{"compound": "Zr2Co2Sn", "space_group": "Cmmm, #65", "system": "(110) facet, 7.4 Å film", "method": "HSE06", "remark": "doubtful: it includes the strain energy of another functional's geometry", "surface formation energy [J/m2]": 1.86}
{"compound": "Zr4GaSnN2", "space_group": "P-6m2, #187", "system": "neutral tin vacancy defect (v_Sn), 32-atom cell", "method": "PBEsol", "density of states within about 0.4 eV of the Fermi energy [states/eV per atom]": 0.461}